First-principles data

* Fe2VTi [No. 225]: r²SCAN states at the Fermi level 0.65 per eV per atom